According to GFN1-xTB (tight binding), r-BN (R3m) (+2% biaxial strain in the (0001) plane, other dimensions held) has a ΔE vs. the undeformed cell of 23.43 meV/atom and an avg. in-plane stress (+ = tension) of 19.32 GPa. According to SCAN+rVV10, CdCu₂GeS₂Se₂ (Fmm2, no. 42) (under biaxial strain of -3.6% in the (001) plane, other dimensions fixed) has a ΔE vs. the undeformed cell of 32.86 meV/atom and an avg. in-plane stress (+ = tension) of -6.982 GPa. At the EAM (force field) level, WMo2 (P-1) (-1.5% biaxial strain in the (010) plane) shows a ΔE vs. the undeformed cell of 11.14 meV/atom and an avg. in-plane stress (+ = tension) of -7.675 GPa. At the PBEsol level, SnCd₃Se₄ (I4̄2m, no. 121) (under uniaxial strain of +2% in the [100] direction, other dimensions fixed) shows a ΔE vs. the undeformed cell of 2.031 meV/atom and a uniaxial tensile stress (negative in compression) of 1.071 GPa. At the r²SCAN level, Sr₄Sb₂O (I4mm, no. 107) (+2% [001] uniaxial strain) shows a ΔE vs. the undeformed cell of 1.667 meV/atom and a uniaxial tensile stress (negative in compression) of 0.891 GPa. At the mBEEF level, gahnite (zinc aluminate) (-0.75% [110] uniaxial strain) shows a ΔE vs. the undeformed cell of 0.494 meV/atom and a uniaxial tensile stress (negative in compression) of -2.139 GPa. At the PBEsol level, HgAcO₆I (P312, no. 149) (biaxially strained by -1.5% in the (0001) plane) shows a ΔE vs. the undeformed cell of 4.478 meV/atom and an avg. in-plane stress (+ = tension) of -3.081 GPa. According to AM05, half-Heusler BiCoZr (+2% [110] uniaxial strain) has a ΔE vs. the undeformed cell of 3.757 meV/atom and a uniaxial tensile stress (negative in compression) of 3.164 GPa. According to optB88-vdW, CuZn2GaTe4 (I-42m) (-1.6% biaxial strain in the (100) plane) has a ΔE vs. the undeformed cell of 3.092 meV/atom and an avg. in-plane stress (+ = tension) of -1.077 GPa. At the PET-MAD-S 1.6 (machine-learned potential) level, A15 vanadium-gallium (biaxially strained by +1.5% in the (001) plane) shows a ΔE vs. the undeformed cell of 3.580 meV/atom and an avg. in-plane stress (+ = tension) of 2.839 GPa. According to Stillinger-Weber (force field), CdZn4S3Te2 (R3m) (+1.5% biaxial strain in the (11-20) plane, other dimensions held) has a ΔE vs. the undeformed cell of 6.427 meV/atom and an avg. in-plane stress (+ = tension) of 2.700 GPa. At the LDA level, diamond (carbon) (+1.2% [111] uniaxial strain) shows a ΔE vs. the undeformed cell of 2.893 meV/atom and a uniaxial tensile stress (negative in compression) of 14.41 GPa. At the non-SCC DFTB (tight binding) level, alpha-cristobalite silica (under uniaxial strain of +3% in the [001] direction, other dimensions fixed) shows a ΔE vs. the undeformed cell of 1.526 meV/atom and a uniaxial tensile stress (negative in compression) of 1.227 GPa. At the r²SCAN level, orthorhombic silver aluminate (+4.5% [001] uniaxial strain) shows a ΔE vs. the undeformed cell of 10.12 meV/atom and a uniaxial tensile stress (negative in compression) of 6.083 GPa. At the EAM (force field) level, W₅AlTa₄ (P4/mmm, no. 123) (biaxially strained by -0.5% in the (001) plane) shows a ΔE vs. the undeformed cell of 0.830 meV/atom and an avg. in-plane stress (+ = tension) of -1.573 GPa. According to PBEsol, ferroelectric orthorhombic hafnium oxide (biaxially strained by +2% in the (100) plane) has a ΔE vs. the undeformed cell of 12.00 meV/atom and an avg. in-plane stress (+ = tension) of 8.680 GPa. According to r²SCAN+D3(BJ), SnZrTiS₆ (Cm, no. 8) (under biaxial strain of +1.6% in the (001) plane, other dimensions fixed) has a ΔE vs. the undeformed cell of 3.624 meV/atom and an avg. in-plane stress (+ = tension) of 1.592 GPa. According to optB86b-vdW, MgCN₂ (magnesium cyanamide) (R3̄m, no. 166) (biaxially strained by -1% in the (112̄0) plane) has a ΔE vs. the undeformed cell of 2.175 meV/atom and an avg. in-plane stress (+ = tension) of -3.039 GPa. At the PBEsol level, Cu2ZnGeTe4 (I-4) (-0.5% biaxial strain in the (001) plane) shows a ΔE vs. the undeformed cell of 0.277 meV/atom and an avg. in-plane stress (+ = tension) of -0.338 GPa. At the PBEsol level, In3Ga2AsSb4 (R3m) (-0.75% uniaxial strain along [0001]) shows a ΔE vs. the undeformed cell of 0.435 meV/atom and a uniaxial tensile stress (negative in compression) of -0.598 GPa. According to PET-OMat-S (machine-learned potential), tetragonal BaO2 (I4/mmm) (-3% biaxial strain in the (110) plane) has a ΔE vs. the undeformed cell of 14.49 meV/atom and an avg. in-plane stress (+ = tension) of -4.979 GPa. At the LDA level, In₂Te (C2/m, no. 12) (biaxially strained by -4.5% in the (001) plane) (remark: doubtful) shows a ΔE vs. the undeformed cell of 27.82 meV/atom and an avg. in-plane stress (+ = tension) of -1.643 GPa. According to MS1, rutile GeO2 (P42/mnm) (+2.25% shear strain between [001] and [110]) has a ΔE vs. the undeformed cell of 1.484 meV/atom and a τ_shear of 2.377 GPa. At the MEAM (force field) level, bcc niobium (+0.75% [001] uniaxial strain) shows a ΔE vs. the undeformed cell of 0.453 meV/atom and a uniaxial tensile stress (negative in compression) of 1.076 GPa. At the PET-OMat-S (machine-learned potential) level, ordered Sn₀.₂₅Ge₀.₁₂₅Si₀.₆₂₅ (P3m1, no. 156) (biaxially strained by -1.6% in the (0001) plane) shows a ΔE vs. the undeformed cell of 5.697 meV/atom and an avg. in-plane stress (+ = tension) of -2.393 GPa. At the Hartree-Fock level, CdAg₂GeSeTe₃ (Cm, no. 8) (under uniaxial strain of +2% in the [100] direction, other dimensions fixed) shows a ΔE vs. the undeformed cell of 2.369 meV/atom and a uniaxial tensile stress (negative in compression) of 1.059 GPa. At the CHGNet 0.3.0 (machine-learned potential) level, Ca2Co4B4ON (Cmmm) (+1.2% uniaxial strain along [100]) shows a ΔE vs. the undeformed cell of 0.596 meV/atom and a uniaxial tensile stress (negative in compression) of 1.497 GPa. According to r²SCAN, Sb₂O₅ (antimony pentoxide) (Fdd2, no. 43) (biaxially strained by +1% in the (001) plane) has a ΔE vs. the undeformed cell of 1.023 meV/atom. At the PET-OMat-S (machine-learned potential) level, LaCuO3 (R-3c) (+2.4% uniaxial strain along [0001]) shows a ΔE vs. the undeformed cell of 3.655 meV/atom and a uniaxial tensile stress (negative in compression) of 4.079 GPa. According to EAM (force field), MoTa₄Ti (C2/m, no. 12) (+0.75% [100] uniaxial strain) has a ΔE vs. the undeformed cell of 0.468 meV/atom and a uniaxial tensile stress (negative in compression) of 1.146 GPa. At the PET-OMat-S (machine-learned potential) level, 3C-silicon carbide (F4̄3m, no. 216) (biaxially strained by +4.5% in the (111) plane) shows a ΔE vs. the undeformed cell of 65.89 meV/atom and an avg. in-plane stress (+ = tension) of 20.43 GPa. At the GFN1-xTB (tight binding) level, AlB₃N₄ (Pm, no. 6) (-1% [001] uniaxial strain) shows a ΔE vs. the undeformed cell of 0.474 meV/atom and a uniaxial tensile stress (negative in compression) of -1.901 GPa.